Simulation summary

GGA-PBEsol predicts that a (101̄1)-oriented surface of Fr₂BiF₆ in P3̄m1, #164 (7.6 Å slab) has a surface energy γ of 0.12 J/m².
GGA-PBEsol predicts that Al₄InGaP₄As₂ in Cm, #8 has a hole eff. mass (directional harmonic avg.) of 0.258 m_0 and a mixing enthalpy with respect to Cm In₅GaP₄As₂ and Cm Al₅GaP₄As₂ of 4.497 meV/atom.
rev-vdW-DF2 gives W₅As₄ in I4/m, #87 (remark: doubtful: it includes the strain energy of another functional's geometry) a formation energy per atom of 0.04 eV/atom.
r²SCAN gives Ge substituting for W in SrWO4 in C2/c (1 in 4) a total spin magnetic moment of the cell of 1.999 μ_B and a largest atomic spin magnetic moment of 0.602 μ_B.
GGA-PBEsol gives a neutral Cu vacancy in CaCuPtO₄ in Imma, #74 (28 atoms/cell) (remark: doubtful: the moment doesn't fit the electron count, so bands are partly filled on this k-mesh) a total spin magnetic moment of the cell of 1.33 μ_B and a largest atomic spin magnetic moment of 0.457 μ_B.
r2SCAN+rVV10 predicts that Ga8P3As3Sb2 in Amm2 has a computed maximum bandgap in the neighbourhood of the Fermi energy of 0.649 eV and a computed occupied-unoccupied gap of 0.649 eV.
HSE06+D3(BJ) gives a Sb-for-Nb substitution in NbTe₅ in Cmcm, #63 (1 out of 6) a ΔE_sub of 2.38 eV.
r2SCAN+rVV10 predicts that a Pb-for-Bi substitution in ZnBi₂O₄ in C2/m, #12 (1 out of 8) (remark: doubtful: it includes the strain energy of another functional's geometry) has a ΔE_sub of 1.29 eV.
HSE06 predicts that Ba₅Al₅P in P6̄m2, #187 has a N(E) within ~0.4 eV of E_F of 0.294 states/eV per atom.
MS-B86bl predicts that a neutral Ta-on-W antisite (site 2 of 2) in Ti₂TaW₂N₅ in P3m1, #156 (40 atoms/cell) has a N(E) within ~0.4 eV of E_F of 0.400 states/eV per atom.
optPBE-vdW gives a Ga-for-Sn substitution in SnH₂F₂ in P2₁, #4 (1 out of 6) (remark: doubtful: it includes the strain energy of another functional's geometry) a ΔE_sub of 1.15 eV.
r²SCAN gives a (110)-oriented surface of V₂NiCu in P4/mmm, #123 (8.8 Å slab) a N(E) within ~0.2 eV of E_F of 1.027 states/eV per atom.
LDA predicts that a (0001)-oriented surface of SrAg₂S₂ in P3̄m1, #164 (6.9 Å slab) has an electron affinity χ of 4.10 eV.
HSE06 predicts that a (110) surface slab of NbVMn₂ (approximately 10 Å thick, with Re on the outermost Mn sites) has a computed bandgap energy of 0.00 eV.
HSE06 predicts that As substituting for N (site 1 of 2) in Ta4CN3 in P-6m2 (1 in 12) (remark: doubtful: it includes the strain energy of another functional's geometry) has a ΔE_sub of 4.89 eV.
OFR2 gives AuCu₂Zn in I4̄m2, #119 a N(E) within ~0.2 eV of E_F of 0.294 states/eV per atom and an average Fermi velocity of 11.13 10⁵ m/s.
r2SCAN+SOC predicts that a (100)-oriented surface of Cs₂MgBr₄ in I4/mmm, #139 (13.4 Å slab) (remark: doubtful: it includes the strain energy of another functional's geometry) has a surface energy γ of 0.18 J/m².
GGA-PBEsol predicts that WCr₂ in I4/mmm, #139 has an atomic volume of 12.8 Å^3/atom.
PET-OMAD-S (machine-learned potential) predicts that ordered Ba₀.₇₅Sr₀.₂₅Se₀.₂₅Te₀.₇₅ in Amm2, #38 has a G_VRH of 18.25 GPa, an E_Hill of 46.33 GPa, a frequency of the highest optical mode at Γ in the computed cell of 127.5 cm⁻¹, a mixing enthalpy with respect to Cmmm Ba₄SeTe₃ and Cmmm Sr₄SeTe₃ of 12.69 meV/atom, a Poisson's ratio (Hill) of 0.270 and an isotropic aggregate V_P of 3.354 km s⁻¹.
PET-OMAD-S (machine-learned potential) predicts that LaPtAuAl2 in P4/nmm (remark: without LO-TO splitting) has a highest Γ-point phonon frequency of 302 cm⁻¹.
r²SCAN gives a (110)-oriented surface of IrRh₄ in I4/m, #87 (4.2 Å slab) a computed bandgap energy of 0.00 eV.
LDA gives FeAl₆ in Cmcm, #63 a N(E) within ~0.4 eV of E_F of 0.340 states/eV per atom.
GGA-PBEsol predicts that TiCuAl₄ in I4/mmm, #139 has a N(E) within ~0.4 eV of E_F of 0.822 states/eV per atom.
GAM predicts that the (100) surface of K2CaBr4 in C2/m (12.2 Å film) (remark: doubtful: it includes the strain energy of another functional's geometry) has a surface energy γ of 0.15 J/m².
HISS gives a (101̄1)-oriented surface of Pt₂PdIn₄ in R3̄m, #166 (7.2 Å slab) (remark: doubtful: the k-mesh, or the interpolation on it, may be too coarse) a N(E) within ~0.2 eV of E_F of 0.357 states/eV per atom.
rVV10 predicts that Pd substituting for Ti in 1T-TiS2 in P-3m1 (1 in 9) has a ΔE_sub of 3.82 eV.
HSE06 predicts that Ag₇Cu₂ in R3̄, #148 (remark: doubtful) has a N(E) within ~0.4 eV of E_F of 0.195 states/eV per atom.
PET-OMAD-S (machine-learned potential) predicts that Mg3Ge2 in P4/mbm has a bulk modulus K of 53 GPa.
HSEsol predicts that a (101̄1)-oriented surface of Ta₆V₇ in R3̄m, #166 (12.8 Å slab) has a N(E) within ~0.2 eV of E_F of 0.665 states/eV per atom.
HSE06 predicts that dihafnium sulfide (Hf₂S) in P6₃/mmc, #194 (remark: doubtful: it includes the strain energy of another functional's geometry) has a formation energy per atom of -1.17 eV/atom.
r²SCAN gives Au₃In in Fmmm, #69 a N(E) within ~0.4 eV of E_F of 0.298 states/eV per atom.
PET-MAD-S 1.6 (machine-learned potential) predicts that a (112̄0)-oriented surface of CsIrS₂ in P6₃/mmc, #194 (9.4 Å slab) has a surface energy γ of 0.69 J/m².